Relaxed structures from a DFT study of As on Ga's site at the Ga core of the perfect 60° dislocation in GaAs (F-43m)

They can include metastable forms and reference structures, such as a clean host or a free molecule. Learned potentials proposed many of the starting structures, and made any amorphous part.

The defect in the dipole's cell (As289Ga287, charge -2), relaxed in r2SCAN:
576
Lattice="18.9511 -19.7375 -0.8986 22.6495 19.7375 0.508 0 0 16.0337" pbc="T T T"
As 24.969 -0.361 -0.127
Ga 27.238 0.622 -0.12
As 23.052 -3.675 0.032
Ga 18.339 -2.881 0.008
As 16.102 -3.758 0.09
Ga 25.367 -2.818 0.056
As 20.643 -16.852 0.2
Ga 23.021 -16.02 0.201
As 23.186 -13.553 0.233
As 25.607 -10.268 0.235
Ga 20.926 -9.441 0.223
As 20.885 -6.977 0.168
As 27.964 -6.912 0.221
Ga 16.26 -6.202 0.224
Ga 23.195 -6.144 0.151
As 30.363 -3.446 0.208
Ga 16.104 -16.041 0.258
As 16.265 -13.584 0.317
Ga 25.551 -12.759 0.253
Ga 18.568 -12.738 0.26
As 18.621 -10.28 0.264
Ga 27.955 -9.428 0.279
Ga 30.314 -5.988 0.284
Ga 14.046 -9.502 0.38
As 14.005 -7.074 0.386
Ga 11.648 -3.02 0.416
As 11.142 -0.645 0.389
As 11.763 -10.323 0.501
Ga 32.9 -2.767 0.466
Ga 9.473 -6.371 0.616
As 33.569 -0.365 0.615
As 40.448 -0.434 0.637
As 7.161 -7.048 0.718
As 9.474 -3.987 0.741
Ga 35.952 0.434 0.653
As 36.444 2.866 0.823
Ga 5.173 -2.852 0.869
Ga 34.385 6.995 0.948
Ga 1.208 0.448 1.032
As 29.816 2.856 1.012
Ga 31.992 3.844 0.972
As 32.081 6.267 1.043
As 5.712 -0.434 1.066
Ga 8.137 0.332 1.066
As 8.821 2.746 1.138
Ga 29.81 10.279 1.156
Ga 11.358 3.453 1.27
As 11.314 6.005 1.256
Ga 13.652 6.926 1.335
Ga 27.55 7.104 1.252
As 13.657 9.446 1.284
As 27.509 9.523 1.26
Ga 16.004 10.27 1.35
Ga 22.974 10.285 1.35
As 16.067 12.755 1.348
Ga 25.33 13.6 1.334
Ga 25.472 3.731 1.43
As 18.406 6.152 1.416
As 25.309 6.188 1.358
Ga 20.714 6.982 1.411
As 20.669 9.445 1.377
As 23.027 12.743 1.374
Ga 18.427 13.556 1.389
As 18.632 16.019 1.44
As 25.504 16.052 1.411
As 16.255 2.834 1.475
As 23.22 2.868 1.526
Ga 18.56 3.685 1.506
Ga 21.003 16.867 1.452
As 14.451 -0.545 1.554
Ga 16.681 0.385 1.683
As 21.371 -0.437 1.77
Ga 23.631 0.426 1.767
As 19.525 -3.715 2.033
Ga 21.803 -2.877 2.001
As 28.454 -0.41 1.98
As 26.636 -3.646 2.096
Ga 14.934 -2.933 2.076
As 17.196 -16.881 2.245
Ga 19.527 -16.019 2.212
Ga 22.032 -12.729 2.238
As 22.09 -10.264 2.229
Ga 24.421 -9.445 2.229
As 17.417 -7.018 2.227
As 24.393 -6.97 2.171
Ga 19.696 -6.171 2.163
Ga 26.722 -6.124 2.205
Ga 29.021 -2.798 2.185
As 19.702 -13.56 2.255
Ga 15.15 -12.748 2.333
As 29.118 -10.314 2.302
Ga 17.469 -9.466 2.272
As 31.477 -6.885 2.327
As 15.186 -10.309 2.368
Ga 12.865 -6.276 2.407
Ga 33.858 -6.126 2.448
As 12.752 -3.86 2.397
Ga 10.623 -9.54 2.526
As 34.032 -3.65 2.486
Ga 36.464 -2.861 2.55
As 10.609 -7.137 2.59
As 37.017 -0.437 2.647
Ga 39.376 0.419 2.649
Ga 6.074 -6.205 2.747
Ga 32.68 0.579 2.652
As 6.161 -3.771 2.849
Ga 8.464 -3.093 2.788
Ga 35.378 3.755 2.84
As 33.096 3.008 2.945
As 35.509 6.185 2.927
As 2.276 -0.406 3.035
As 30.321 0.71 3.007
As 9.053 -0.725 3.094
Ga 4.652 0.441 3.069
As 5.203 2.87 3.102
Ga 7.651 3.624 3.137
Ga 28.837 3.785 3.067
Ga 30.957 7.077 3.059
As 30.953 9.49 3.13
As 7.757 6.116 3.163
As 28.697 6.235 3.189
Ga 10.138 6.896 3.239
As 12.669 2.705 3.314
As 24.11 9.46 3.346
Ga 12.489 10.327 3.268
Ga 26.388 10.323 3.278
As 26.421 12.758 3.324
Ga 13.151 0.234 3.436
As 26.628 2.859 3.42
Ga 14.991 3.636 3.434
As 14.878 6.122 3.363
As 21.882 6.161 3.42
Ga 17.208 6.965 3.405
Ga 24.165 7.005 3.361
As 17.18 9.442 3.364
Ga 19.51 10.264 3.38
As 19.573 12.73 3.393
Ga 21.901 13.569 3.388
As 22.101 16.028 3.449
Ga 24.434 16.898 3.431
As 19.77 2.859 3.537
Ga 22.048 3.702 3.51
As 17.906 -0.445 3.735
Ga 20.169 0.411 3.736
As 24.783 -0.451 3.819
Ga 27.021 0.415 3.801
As 23.013 -3.717 4.035
Ga 18.34 -2.881 4.016
Ga 25.322 -2.878 4.048
As 16.103 -3.756 4.098
As 20.641 -16.852 4.208
Ga 23.019 -16.021 4.209
As 23.184 -13.554 4.242
As 25.604 -10.271 4.244
Ga 20.917 -9.455 4.231
As 20.867 -6.996 4.176
As 27.962 -6.919 4.232
Ga 16.263 -6.199 4.231
Ga 23.175 -6.175 4.159
As 30.372 -3.445 4.246
Ga 16.094 -16.041 4.257
As 16.26 -13.587 4.322
Ga 25.549 -12.76 4.261
Ga 18.562 -12.744 4.266
As 18.613 -10.289 4.271
Ga 27.952 -9.431 4.287
Ga 30.308 -5.98 4.313
Ga 14.055 -9.491 4.387
As 14.008 -7.066 4.394
Ga 11.648 -3.025 4.421
As 11.142 -0.649 4.395
As 11.773 -10.301 4.508
Ga 32.923 -2.72 4.485
Ga 9.472 -6.377 4.621
As 7.16 -7.058 4.723
As 9.473 -3.992 4.747
As 40.438 -0.431 4.657
As 33.635 -0.34 4.676
Ga 35.981 0.425 4.676
As 36.44 2.862 4.814
Ga 5.173 -2.852 4.878
Ga 1.201 0.448 5.044
Ga 32.081 3.93 4.996
As 32.109 6.331 5.04
Ga 34.414 7.025 4.952
As 5.713 -0.435 5.076
Ga 8.138 0.332 5.075
As 8.822 2.747 5.147
As 29.82 3.181 5.208
Ga 27.57 7.048 5.209
As 27.518 9.48 5.248
Ga 29.809 10.266 5.156
Ga 11.359 3.453 5.279
As 11.314 6.004 5.265
Ga 13.652 6.926 5.344
As 13.657 9.445 5.293
Ga 25.329 13.601 5.343
Ga 25.474 3.713 5.402
As 18.406 6.151 5.424
As 25.315 6.17 5.353
Ga 20.714 6.981 5.417
As 20.669 9.444 5.385
Ga 16.003 10.272 5.36
Ga 22.974 10.283 5.355
As 23.027 12.742 5.382
As 16.065 12.757 5.36
Ga 18.424 13.559 5.399
As 25.504 16.052 5.421
Ga 30.255 0.792 5.498
As 16.255 2.834 5.484
As 23.22 2.858 5.529
Ga 18.56 3.684 5.515
As 18.626 16.022 5.454
Ga 20.998 16.87 5.462
As 14.451 -0.544 5.562
Ga 16.681 0.385 5.691
As 21.361 -0.442 5.789
Ga 23.62 0.417 5.788
As 28.198 -0.348 5.889
As 19.52 -3.719 6.043
Ga 21.798 -2.883 6.01
As 26.603 -3.661 6.095
Ga 14.935 -2.932 6.084
Ga 28.937 -2.724 6.141
As 17.188 -16.881 6.249
Ga 19.522 -16.021 6.219
Ga 22.028 -12.733 6.246
As 22.085 -10.269 6.238
Ga 24.416 -9.452 6.238
As 17.415 -7.018 6.236
As 24.384 -6.98 6.179
Ga 19.694 -6.174 6.172
Ga 26.711 -6.132 6.208
As 19.698 -13.563 6.263
Ga 15.155 -12.745 6.341
As 29.117 -10.315 6.311
Ga 17.47 -9.466 6.281
As 31.482 -6.894 6.336
As 15.187 -10.306 6.375
Ga 12.868 -6.271 6.416
As 12.753 -3.856 6.405
Ga 10.631 -9.529 6.536
Ga 33.86 -6.12 6.463
As 34.025 -3.644 6.506
As 10.612 -7.128 6.599
Ga 36.456 -2.862 6.566
Ga 32.43 0.672 6.606
As 37.008 -0.437 6.684
Ga 39.369 0.418 6.679
Ga 6.076 -6.21 6.751
Ga 8.466 -3.095 6.795
Ga 35.41 3.758 6.841
As 6.163 -3.775 6.855
As 35.516 6.189 6.931
As 2.276 -0.403 7.044
As 33.131 3.023 6.95
As 9.056 -0.726 7.101
Ga 4.652 0.443 7.077
As 5.203 2.871 7.11
Ga 7.651 3.625 7.145
Ga 30.982 7.099 7.074
As 30.959 9.507 7.14
Ga 28.735 3.95 7.207
As 7.757 6.117 7.172
As 28.686 6.352 7.244
Ga 10.137 6.896 7.248
As 12.67 2.706 7.324
As 24.114 9.452 7.348
Ga 12.49 10.322 7.28
Ga 26.396 10.301 7.269
As 26.426 12.743 7.323
Ga 13.154 0.235 7.446
Ga 14.992 3.636 7.444
As 14.878 6.122 7.372
As 21.885 6.158 7.426
Ga 17.208 6.964 7.414
Ga 24.17 6.997 7.36
As 17.18 9.441 7.373
Ga 19.509 10.264 7.387
As 19.572 12.73 7.4
Ga 21.9 13.57 7.393
Ga 24.432 16.903 7.437
As 19.772 2.857 7.546
As 26.582 2.927 7.457
Ga 22.051 3.7 7.515
As 22.101 16.029 7.456
As 17.902 -0.446 7.748
As 24.811 -0.421 7.849
Ga 20.163 0.409 7.751
Ga 27.031 0.516 7.811
As 23.019 -3.705 8.046
Ga 18.339 -2.882 8.026
As 16.102 -3.756 8.107
Ga 25.326 -2.856 8.054
As 20.64 -16.852 8.216
Ga 23.019 -16.02 8.218
Ga 20.919 -9.451 8.24
As 20.871 -6.991 8.185
As 27.959 -6.915 8.236
Ga 16.264 -6.197 8.241
Ga 23.179 -6.167 8.167
As 30.335 -3.423 8.214
Ga 16.099 -16.043 8.266
As 16.261 -13.586 8.331
As 23.184 -13.554 8.25
Ga 25.549 -12.76 8.27
Ga 18.563 -12.743 8.275
As 18.615 -10.286 8.28
As 25.604 -10.27 8.253
Ga 27.953 -9.43 8.295
Ga 30.302 -5.972 8.3
Ga 14.059 -9.488 8.395
As 14.009 -7.064 8.403
Ga 11.65 -3.022 8.431
As 11.144 -0.646 8.405
As 11.777 -10.298 8.517
Ga 32.88 -2.715 8.491
Ga 9.475 -6.372 8.631
As 33.448 -0.286 8.629
As 7.162 -7.05 8.733
As 40.445 -0.435 8.671
Ga 35.871 0.438 8.66
As 9.475 -3.988 8.757
As 36.439 2.862 8.826
Ga 5.175 -2.852 8.883
Ga 32.128 3.946 8.985
Ga 34.427 7.029 8.959
As 5.715 -0.435 9.082
Ga 8.14 0.332 9.081
Ga 1.206 0.448 9.057
As 32.118 6.343 9.057
As 8.822 2.747 9.155
As 29.878 3.142 9.175
Ga 29.812 10.277 9.168
Ga 11.359 3.453 9.288
As 11.314 6.004 9.274
Ga 27.548 7.104 9.262
As 13.659 9.443 9.303
As 27.51 9.522 9.274
Ga 25.33 13.602 9.338
Ga 25.442 3.748 9.447
As 18.407 6.15 9.431
As 25.305 6.197 9.376
Ga 13.653 6.924 9.354
Ga 20.714 6.98 9.424
As 20.67 9.443 9.39
Ga 16.005 10.27 9.369
Ga 22.975 10.284 9.356
As 23.029 12.743 9.385
As 16.069 12.755 9.369
Ga 18.428 13.557 9.409
As 25.506 16.053 9.422
As 16.258 2.834 9.493
As 23.206 2.865 9.549
Ga 18.564 3.684 9.525
As 18.629 16.02 9.463
Ga 21 16.866 9.472
As 14.456 -0.542 9.575
Ga 16.687 0.386 9.707
As 21.363 -0.438 9.805
Ga 23.619 0.425 9.806
As 28.268 -0.344 9.86
Ga 21.802 -2.878 10.023
As 19.524 -3.715 10.053
As 26.613 -3.644 10.102
Ga 14.938 -2.93 10.095
Ga 30.258 0.934 10.072
Ga 19.524 -16.02 10.227
As 22.089 -10.264 10.247
Ga 24.42 -9.445 10.246
As 17.419 -7.014 10.245
As 24.391 -6.97 10.187
Ga 19.697 -6.169 10.182
Ga 26.72 -6.122 10.215
Ga 28.963 -2.75 10.159
As 17.19 -16.882 10.257
As 19.7 -13.561 10.272
Ga 22.03 -12.729 10.255
As 29.118 -10.312 10.319
Ga 17.475 -9.461 10.29
As 31.477 -6.879 10.334
Ga 15.165 -12.736 10.352
As 15.193 -10.299 10.385
Ga 12.87 -6.269 10.426
As 12.755 -3.854 10.415
Ga 10.634 -9.527 10.546
Ga 33.858 -6.114 10.462
As 34.019 -3.632 10.499
As 10.614 -7.126 10.608
Ga 36.452 -2.857 10.567
As 36.956 -0.425 10.658
Ga 39.341 0.421 10.668
Ga 32.569 0.72 10.725
Ga 6.077 -6.203 10.761
Ga 8.467 -3.091 10.804
As 6.164 -3.77 10.864
Ga 35.444 3.78 10.856
As 35.527 6.206 10.945
As 33.158 3.08 10.97
As 9.056 -0.724 11.11
As 2.283 -0.408 11.052
Ga 4.657 0.441 11.086
As 5.203 2.871 11.118
Ga 30.988 7.105 11.092
Ga 7.652 3.625 11.154
Ga 28.768 3.914 11.207
As 7.757 6.117 11.181
As 28.701 6.328 11.241
As 30.961 9.512 11.151
As 12.67 2.707 11.332
Ga 10.138 6.897 11.256
Ga 12.489 10.329 11.283
Ga 26.379 10.347 11.281
As 26.419 12.775 11.332
As 14.88 6.121 11.381
As 21.878 6.164 11.437
Ga 17.21 6.963 11.422
Ga 24.153 7.022 11.375
As 17.184 9.439 11.38
As 24.107 9.472 11.358
Ga 19.513 10.262 11.396
As 19.578 12.727 11.408
Ga 21.906 13.566 11.402
Ga 24.438 16.896 11.445
Ga 13.152 0.236 11.453
As 26.599 2.926 11.458
Ga 14.993 3.636 11.453
Ga 22.047 3.705 11.538
As 22.105 16.024 11.463
As 19.771 2.859 11.561
As 17.916 -0.441 11.765
Ga 20.183 0.415 11.776
Ga 27.07 0.517 11.827
As 24.844 -0.417 11.855
Ga 18.345 -2.877 12.038
As 16.107 -3.752 12.117
As 23.029 -3.697 12.057
Ga 25.34 -2.854 12.071
As 20.639 -16.852 12.224
Ga 23.019 -16.02 12.226
Ga 20.923 -9.447 12.249
As 20.876 -6.985 12.194
As 27.962 -6.909 12.245
Ga 23.185 -6.16 12.176
As 30.346 -3.422 12.236
Ga 16.11 -16.041 12.276
As 16.265 -13.584 12.342
As 23.184 -13.552 12.259
Ga 25.55 -12.758 12.279
Ga 18.567 -12.74 12.285
As 18.618 -10.283 12.29
As 25.606 -10.266 12.261
Ga 27.954 -9.427 12.304
Ga 16.267 -6.194 12.25
Ga 30.306 -5.975 12.31
Ga 14.061 -9.485 12.405
As 14.012 -7.061 12.412
Ga 11.649 -3.02 12.44
As 11.143 -0.645 12.413
As 11.78 -10.294 12.528
Ga 32.891 -2.731 12.499
Ga 9.475 -6.37 12.64
As 7.163 -7.047 12.742
As 40.433 -0.432 12.66
As 33.504 -0.314 12.698
Ga 35.909 0.436 12.684
As 9.475 -3.986 12.766
As 36.453 2.864 12.84
Ga 5.176 -2.851 12.894
Ga 32.117 3.951 13.016
Ga 34.426 7.033 12.974
As 5.717 -0.434 13.092
Ga 8.141 0.333 13.091
Ga 1.2 0.448 13.056
As 32.116 6.349 13.077
As 8.823 2.747 13.163
As 29.867 3.159 13.215
Ga 27.533 7.133 13.234
Ga 29.814 10.28 13.18
Ga 11.359 3.454 13.296
As 11.315 6.005 13.281
As 13.659 9.445 13.306
As 27.505 9.545 13.261
As 18.406 6.151 13.442
As 25.301 6.212 13.371
Ga 13.653 6.926 13.359
Ga 20.713 6.983 13.437
As 20.67 9.445 13.402
Ga 16.006 10.27 13.372
Ga 22.974 10.286 13.375
As 23.029 12.744 13.399
As 16.07 12.755 13.367
Ga 18.429 13.558 13.412
Ga 25.33 13.604 13.36
As 25.507 16.054 13.437
As 16.255 2.835 13.502
Ga 18.56 3.686 13.536
Ga 25.465 3.767 13.455
As 18.63 16.022 13.462
Ga 21.001 16.867 13.475
As 14.45 -0.542 13.58
As 23.23 2.871 13.557
Ga 16.679 0.387 13.712
As 21.418 -0.42 13.825
Ga 23.696 0.44 13.848
As 28.299 -0.326 13.897
Ga 21.816 -2.865 14.036
As 19.536 -3.705 14.063
As 26.625 -3.635 14.119
Ga 14.936 -2.929 14.102
Ga 19.526 -16.019 14.238
As 24.396 -6.963 14.197
Ga 19.703 -6.162 14.191
Ga 26.725 -6.115 14.228
Ga 28.973 -2.735 14.181
As 17.192 -16.88 14.271
As 19.703 -13.56 14.281
Ga 22.032 -12.727 14.264
As 22.092 -10.261 14.255
As 29.118 -10.313 14.327
Ga 17.477 -9.458 14.299
Ga 24.423 -9.44 14.256
As 17.424 -7.01 14.254
As 31.482 -6.889 14.34
Ga 30.246 0.999 14.254
Ga 15.164 -12.734 14.362
As 15.194 -10.298 14.395
Ga 12.871 -6.266 14.435
As 12.754 -3.853 14.424
Ga 33.863 -6.128 14.467
As 34.033 -3.652 14.5
Ga 10.637 -9.52 14.556
As 10.616 -7.12 14.618
Ga 36.464 -2.865 14.574
As 36.997 -0.436 14.668
Ga 39.366 0.42 14.676
Ga 32.582 0.732 14.747
Ga 6.075 -6.205 14.772
Ga 8.465 -3.093 14.813
As 6.162 -3.771 14.874
Ga 35.451 3.783 14.866
As 33.172 3.082 14.984
As 35.526 6.206 14.957
As 9.055 -0.725 15.119
As 2.278 -0.405 15.055
Ga 4.654 0.442 15.092
As 5.203 2.871 15.126
Ga 30.982 7.118 15.112
Ga 7.651 3.625 15.162
As 7.758 6.117 15.188
As 28.671 6.44 15.226
As 30.969 9.524 15.163
As 12.669 2.707 15.34
Ga 28.808 4.062 15.256
Ga 10.138 6.896 15.264
Ga 12.491 10.323 15.29
Ga 26.389 10.32 15.3
As 26.423 12.757 15.346
As 14.878 6.123 15.389
As 21.882 6.163 15.445
Ga 17.208 6.966 15.431
Ga 24.164 7.009 15.393
As 17.181 9.442 15.388
As 24.11 9.462 15.371
Ga 19.51 10.265 15.405
As 19.574 12.73 15.416
Ga 21.902 13.569 15.412
Ga 13.151 0.235 15.461
As 26.638 2.997 15.451
Ga 14.99 3.637 15.461
Ga 22.052 3.705 15.541
As 22.103 16.028 15.471
Ga 24.435 16.9 15.455
As 19.772 2.86 15.564
As 17.905 -0.446 15.76
Ga 20.167 0.412 15.764
